Simulation summary

crystal & space group & system & theory & surface energy [J/m²] \\
\hline
GaAl3P4 & P-43m & (210) surface & r2SCAN & 1.42 \\
La$_{2}$Au$_{3}$Ge (110) & Fmmm, orthorhombic & - & r2SCAN & 0.93 \\